Calculated properties

compound, case, functional, remark, result
the reaction Al(EtCp)(CH3)2* → Al(EtCp)(CH3)* + CH3* on Al/Ir-terminated IrAl(110), -, r2SCAN+rVV10//rev-vdW-DF2, this method puts whole depositions too far uphill, ΔrE for separately adsorbed species -0.24 eV
CHCHCHCHCHC* dissociation into CHCHCH* and CHCHC* on the N/Ti-terminated TiN(100) surface, -, RPBE//rev-vdW-DF2, not checked against measurements, ΔrE for separately adsorbed species 1.23 eV
amorphous InGaZnO_x (In/Ga/Zn molar ratio 2/2/1), "O atom (bonded to 2 In, 1 Ga and 1 Zn; to 1 In, 1 Ga and 1 Zn without the defect; 3.24 Å from the defect) at interstitial H (charge -1; as a hydroxyl; nearest metals Ga at 2.4 Å, In at 2.6 Å, In at 2.7 Å, In at 3.2 Å and In at 3.2 Å)", LAK on r2SCAN geometries, "such values missed their lab check; a learned potential made the glass; metals trap two of the electrons, and in HSE06 such forms are almost never as stable as charge +1; includes a lasting rearrangement of the glass", NQCC C_Q for ¹⁷O 2.65 MHz
reaction TaH3(cyclo[CCHCHCHCH])(Cp)* → TaH3(Cp)* + cyclo[CCHCHCHCH]* on Si-terminated TaSi2(10-12), -, optB88-vdW//rev-vdW-DF2, "the same calculation in rev-vdW-DF2 missed its lab check; the barrier may be too low, as DFT didn't follow the whole path", "ETS − EIS, with the adsorbed reactant as initial state 0.55 eV"